gas-phase dissociative electron attachment e⁻ + SnH2(tBu) → SnH(tBu)⁻ + H / B2GP-PLYP-D3(BJ)//ωB97X-D3(BJ) (remark: not checked against measurements) / thermochemical threshold energy at 0 K: 0.88 eV
amorphous mixed oxide of indium, gallium and zinc in the atomic proportions 4:2:3, O atom (neighbours Zn at 1.93 Å (which has 4 O), Zn at 1.99 Å (4 O), Zn at 2.00 Å (4 O), In at 2.14 Å (5 O); 2.71 Å from the defect) at interstitial H (charge -1; as H on metal; nearest metals Zn at 1.8 Å, In at 1.9 Å, Zn at 3.0 Å, Zn at 3.1 Å and In at 3.2 Å) / r²SCAN (remark: not checked against measurements; a learned potential made the glass; usually not the lowest form at this charge; without the cell's charged background, about 0.2 eV higher per unit of positive charge; with the core hole its sign may differ) / initial-state O 1s binding-energy shift (relative to its element's mean in the defect-free film): 0.09 eV / initial-state O 1s binding-energy shift (relative to the same atom without the defect): -0.43 eV
GaN(0001), with three F for every four top Ga atoms, etch step *GaF + HF(g) → *GaF-F + H (on 1 N) (HF splitting its H-F bond), 1.05 nm² cell, N site starting with 1.95, 1.95, 1.95 and 1.97 Å bonds to Ga / r2SCAN+rVV10 (remark: the polar slab has an unscreened field; the saddle covers only a later part of the step) / zero-point correction to the activation barrier (from the adsorbed state): -0.08 eV / zero-point correction to the transition-state energy (relative to the separated reactants): -0.02 eV
breakdown of CH₃C(CH₂)N already adsorbed on Ni/Si-terminated NiSi(111) into CH₃CN* and CH₂* / r2SCAN+rVV10//rev-vdW-DF2 (remark: not checked against measurements) / reaction energy (each species adsorbed separately): 0.00 eV
loss of one F atom from adsorbed SiFI₂ to the surface, forming SiI₂* and F*, on Si-terminated NiSi₂(111) / RPBE//rev-vdW-DF2 (remark: a reactant or product has no intact minimum) / activation barrier from the adsorbed reactant: 1.10 eV
transition state for the gas-phase protolysis reaction SiH₂I₂ + HCl → SiH₂ClI + HI, singlet pathway / ωB97X-D3(BJ) / Si-I distance (breaking bond): 2.70 Å / Si-I Mayer bond order (breaking bond): 0.77 / H-Cl distance (breaking bond): 1.35 Å / H-Cl Mayer bond order (breaking bond): 0.78 / Si-Cl distance (forming bond): 2.36 Å / Si-Cl Mayer bond order (forming bond): 0.62
surface reaction CH₃C(O)CHCCH₂_ads → CH₃C(O)CHCCH_ads + H_ads on single-crystal Mo(321) / r2SCAN+rVV10//rev-vdW-DF2 (remark: the same calculation in rev-vdW-DF2 missed its lab check) / activation barrier from the adsorbed reactant: 0.38 eV / energy of the transition state relative to the gas-phase reactant: -4.74 eV
amorphous TiO₂ with 4.1 OH/nm², reaction O-H* + HfCl4 → O-HfCl3* + HCl at a full inhibitor layer of trimethoxy(propyl)silane (bound by Si(nPr)(OMe)3 + H* → SiC5H13O2* + CH4O; 2.0 per nm²), A = 1.46 nm² per cell / rev-vdW-DF2//r2SCAN+rVV10 (remark: not checked against measurements; from a constrained structure, not a true saddle; one patch of a glass that a learned potential made; the top may be a constrained point on the way into the layer) / transition-state energy (relative to the separated reactants): -0.30 eV / shift of the transition-state energy by the inhibitor (inhibited less uninhibited surface, each at its best site): 0.87 eV
gaseous AsHEt, name: ethylhydridoarsenic / ωB97M-V//ωB97X-D3(BJ) / change in the cation's energy on relaxing from the neutral's geometry: -0.54 eV / change in the anion's energy on relaxing from the neutral's geometry: -0.08 eV
gaseous SnH(CF3), name: hydrido(trifluoromethyl)tin / ωB97X-D3(BJ) / Hirshfeld charge on the Sn atom: 0.39 e / Hirshfeld charge on the H atom: -0.12 e / Hirshfeld charge on the trifluoromethyl ligand: -0.27 e
the gas-phase reaction BCl3(SMe2) → BCl3 + Me2S / a collision-limit estimate on CCSD(T)//PBE0-D3(BJ) (remark: not checked against measurements) / log10 of an upper bound on the high-pressure rate constant in s⁻¹ (200 °C): 11.3 / log10 of an upper bound on the high-pressure rate constant in s⁻¹ (300 °C): 12.4
isolated Ne⁰–Pt⁰ atom pair, head-on impact, CM-frame energies, lowest electronic state obtained / scalar-relativistic LDA (remark: not checked against measurements) / distance of closest approach (at 300 eV): 0.738 Å / distance of closest approach (at 1000 eV): 0.523 Å / distance of closest approach (at 3000 eV): 0.3582 Å
low-density a-InGaZnO₄ model with ρ = 5.53 g·cm⁻³, Ga atom (bonded to 4 O; 3.42 Å from the defect) (the lower in shift of 2 such) at interstitial H (charge +1; as a hydroxyl; nearest metals Ga at 2.3 Å, Zn at 2.6 Å, Zn at 2.7 Å, Ga at 2.9 Å and In at 3.1 Å) / r²SCAN (remark: not checked against measurements; a learned potential made the glass; without the cell's charged background, about 0.2 eV higher per unit of positive charge; with the core hole its sign may differ) / initial-state Ga 1s binding-energy shift (relative to its element's mean in the defect-free film): 0.22 eV / initial-state Ga 1s binding-energy shift (relative to the same atom without the defect): 0.07 eV
Pca2_1 HfO₂ (010) slab in vacuum (6 cation layers), polar axis: c, adsorbed H₂O: 2 per face, cell area: 26 Å² / HSE06 on r2SCAN+rVV10 geometries (remark: not checked against measurements; sensitive to the arrangement of H; the k-mesh can miss a band edge) / ionisation energy (mean of both faces): 8.11 eV / electron affinity (mean of both faces): 1.86 eV / theoretical band gap (counting any surface states): 6.25 eV
Al(EtCp)(CH3) adsorbed on Al/Ni-terminated NiAl(110) / rev-vdW-DF2 (remark: this method missed its lab check) / formation energy (against Al(s), CH4(g) and H2(g)): 6.17 eV
α-GeSe in Pnma, Cl on Se's site / DD-RSH-CAM / distance from the Cl atom to its nearest neighbour, Ge (charge +1): 2.48 Å / displacement of the Cl atom from the lattice site (charge +1): 0.24 Å / distance from the Cl atom to its nearest neighbour, Ge (charge -1): 2.37 Å / displacement of the Cl atom from the lattice site (charge -1): 0.20 Å
gas-phase reaction HfCl4 + Si(NH2)3 → HfCl3 + SiCl(NH2)3, second reactant: a molecular model of a K centre, which is a threefold Si with an unpaired electron; surface modeled: silicon nitride / ωB97X-D3(BJ) (remark: another of the model's groups binds in the highest saddle, which may lie too low) / activation entropy at 298 K and 1 bar (from separated reactants, doublet path): -191.7 J/(mol K) / zero-point contribution to the activation enthalpy (from separated reactants, doublet path): 10.6 kJ/mol
gaseous InH(OtBu)⁻, singlet, anion of: (tert-butoxo)hydridoindium / ωB97X-D3(BJ) / In-H distance (center to ligand): 1.911 Å / In-O distance: 2.131 Å / H-In-O angle: 97 degrees
amorphous Ga-Zn oxide (Ga:Zn = 5:1), Zn atom (with a share of the trapped electrons; neighbours O at 2.03, 2.03 and 2.04 Å; nearest metal Ga at 2.40 Å; 2.83 Å from the defect) at interstitial H (charge -1; as a hydroxyl; nearest metals Ga at 2.4 Å, Ga at 2.6 Å, Ga at 2.6 Å, Ga at 2.8 Å and Zn at 2.8 Å) / HSE06 on r2SCAN geometries (remark: such values missed their lab check; a learned potential made the glass; it may ionize in a larger cell; metals trap two of the electrons, and in HSE06 such forms are almost never as stable as charge +1; includes a lasting rearrangement of the glass) / quadrupole coupling C_Q of ⁶⁷Zn: 17.3 MHz / field-gradient asymmetry η: 0.70
CH₃ on the Si(100)-(2×1):Cl surface, one Cl on every dimer atom, associative (non-dissociative) adsorption at 0.85 nm⁻² / RPBE-D3//r2SCAN+rVV10 (remark: not checked against measurements; a bond of the surface opens) / adsorption energy (negative if bound): -0.72 eV
Si-O bond cleavage in Si(OH)₃-OH by HF in aqueous solution, 1 further explicit water, etchant at 1 mol/L, associative path / ωB97M-V/SMD//B3LYP-D4 (remark: this method missed its lab check) / Gibbs energy barrier at 25 °C (largest rise from the reactants or any minimum reached first): 77.8 kJ/mol / log10 of the Eyring rate per bond in s⁻¹ (25 °C, 1 mol/L of etchant): -0.8 / log10 of the second-order Eyring rate constant per bond in L mol⁻¹ s⁻¹ (25 °C, dilute limit): -0.8
amorphous oxide of Ga and Zn in the atomic ratio 2:1, Ga atom (bonded to 4 O; 3.41 Å from the defect) at an O vacancy (charge 0; the missing O was bonded to 1 Ga and 2 Zn; nearest metals Zn at 1.3 Å, Ga at 1.8 Å, Zn at 2.8 Å, Ga at 3.0 Å and Zn at 3.1 Å) / r²SCAN (remark: such values missed their lab check; a learned potential made the glass; includes a lasting rearrangement of the glass) / quadrupole coupling C_Q of ⁷¹Ga: -14.1 MHz / field-gradient asymmetry η: 0.32
the gas-phase reaction Mn(MeCp)(CO)3 → Mn(CO)3 + MeCp / a collision-limit estimate on CCSD(T)//PBE0-D3(BJ) (remark: not checked against measurements; a ground state's spin is unsure; a large T1 diagnostic) / log10 of an upper bound on the high-pressure rate constant in s⁻¹ (200 °C): -36.8 / log10 of an upper bound on the high-pressure rate constant in s⁻¹ (300 °C): -26.5 / log10 of an upper bound on the high-pressure rate constant in s⁻¹ (400 °C): -19.2
one He atom on free-standing pristine monolayer 1T-PtSe2 / rev-vdW-DF2 on r2SCAN+rVV10 geometries (remark: r2SCAN+rVV10 missed its lab check on the few such cases measured; bonds of the sheet break open; partly strain, at r2SCAN+rVV10's lattice constant) / energy relative to the free gas (at the transition state for passing through): 4.03 eV / barrier to pass through the sheet from its physisorption well: 4.05 eV